First-principles data

Compound, Symmetry, Functional, Result
orthorhombic Ca3Ga8, #71, DFT (r2SCAN), Bader volume averaged over Ca sites 14.9 Å³; Bader volume averaged over Ga sites 23.7 Å³
orthorhombic La2Rh4Ge3, #64, DFT (r2SCAN), Bader volume averaged over La sites 19.9 Å³; Bader volume averaged over Rh sites 18.8 Å³; Bader volume averaged over Ge sites 16.0 Å³
hexagonal BaCeN2, #194, DFT (r2SCAN), Bader volume averaged over Ba sites 24.2 Å³; Bader volume averaged over Ce sites 17.2 Å³; Bader volume averaged over N sites 16.2 Å³
orthorhombic SrCu4Si, #65, DFT (r2SCAN), Bader volume averaged over Sr sites 17.0 Å³; Bader volume averaged over Cu sites 14.9 Å³; Bader volume averaged over Si sites 17.5 Å³